Computed values

Formula  Case  Theory  Remark  XPS chemical shift ΔEb of the Ga 2p level relative to its mean in the defect-free film [eV]
a-InGaZnO4  Ga atom (with a share of the trapped electrons; neighbours O at 1.87, 1.88 and 1.93 Å; nearest metal In at 2.66 Å; 2.78 Å from the defect) at interstitial H (charge -1; as a hydroxyl; nearest metals Zn at 2.4 Å, Zn at 2.4 Å, Zn at 2.5 Å, In at 2.7 Å and Ga at 2.8 Å)  LAK ΔSCF on r2SCAN geometries  not checked against measurements; a learned potential made the glass; metals trap two of the electrons, and in HSE06 such forms are almost never as stable as charge +1; includes a lasting rearrangement of the glass; without the cell's charged background, about 0.2 eV higher per unit of positive charge  -0.25
amorphous Ga2O3  Ga atom (with a share of the trapped electrons; neighbours O at 1.87, 1.90 and 1.94 Å; nearest metal Ga at 2.39 Å; 4.55 Å from the defect) at interstitial H (charge -1; as a hydroxyl; nearest metals Ga at 2.5 Å, Ga at 2.5 Å, Ga at 2.8 Å, Ga at 3.0 Å and Ga at 3.0 Å)  LAK ΔSCF on r2SCAN geometries  not checked against measurements; a learned potential made the glass; metals trap two of the electrons, and in HSE06 such forms are almost never as stable as charge +1; includes a lasting rearrangement of the glass; without the cell's charged background, about 0.2 eV higher per unit of positive charge  -0.32
amorphous In-Ga oxide (In:Ga = 1:1)  Ga atom (neighbours O at 1.84, 1.84 and 1.89 Å; H at 1.66 Å; nearest metal Ga at 3.12 Å; 1.66 Å from the defect) at an O vacancy holding one H (charge -1; as H on metal; the missing O was bonded to 1 In and 2 Ga; nearest metals Ga at 1.9 Å, Ga at 2.1 Å, In at 2.2 Å, In at 3.5 Å and Ga at 3.7 Å)  HSE06 ΔSCF on r2SCAN geometries  not checked against measurements; a learned potential made the glass; metals trap two of the electrons, and in HSE06 such forms are almost never as stable as charge +1; without the cell's charged background, about 0.2 eV higher per unit of positive charge  0.07
amorphous In-Ga oxide (In:Ga = 1:2)  Ga atom (neighbours O at 1.83, 1.85, 1.94 and 2.15 Å; H at 1.67 Å; nearest metal Ga at 2.90 Å; 1.64 Å from the defect) at an O vacancy holding two H (charge 0; as two H on metals; the missing O was bonded to 4 Ga; nearest metals Ga at 1.6 Å, Ga at 2.1 Å, Ga at 2.3 Å, Ga at 2.3 Å and Ga at 3.2 Å)  HSE06 ΔSCF on r2SCAN geometries  not checked against measurements; a learned potential made the glass  -0.17